Calculated properties

Compound; Symmetry; Functional; Remark; Result
KNa2GaH6; Fm-3m; hybrid DFT (HSE06); -; energy of formation 0.05 eV per atom
MgBe₇C₄; P4̄3m, #215; SG4; -; "longitudinal speed of sound in a polycrystal 12.34 km/s; transverse speed of sound in a polycrystal 7.679 km/s; elastic Debye temperature 1288 K"
Nb₂RuTe₄; C2/m, #12; GAM; doubtful: it includes the strain energy of another functional's geometry; energy of formation 0.08 eV per atom
rubidium hexachlorohafnate; R3̄, #148; MS-PBEl; doubtful: it includes the strain energy of another functional's geometry; energy of formation -1.99 eV per atom